Calculated properties

Task: estimate the PBEsol ΔSCF on r2SCAN+rVV10 geometries result for a surface Ru atom (bonded to 9 Ru, and to C of the adsorbate; 1.1 Å below the adsorbate-free surface's top heavy atom) beside reacted Cr(CO)6 (split into C5CrO5 (on Ru) and CO (on Ru)) on (0001) face of ruthenium with 25% of its hcp hollows filled by oxygen in a 2×2 superstructure (coverage 0.99 per nm²) (remark: its lab check passed, but had no case like this; other products may be lower).
Answer: core-level Ru 3d5/2 binding energy (from the Fermi level, calibrated to one measured line) 279.80 eV and core-level Ru 3d5/2 binding-energy shift (relative to the substrate's own line) -0.19 eV

Q: What does PBEsol ΔSCF on r2SCAN+rVV10 geometries give for a surface Ru atom (bonded to H, 6 Al and 4 Ru; level with the adsorbate-free surface's top heavy atom; one of 2 alike) beside reacted SiH3 (split into SiH (on Ru) and 2 × H (on Ru)) on RuAl(110) (clean surface) (coverage 1.00 per nm²) (remark: its lab check passed, but had no case like this; its calibration, in a metal, may not carry over; other products may be lower)?
A: The core-level Ru 3d5/2 binding energy (from the Fermi level, calibrated to one measured line) is 278.64 eV.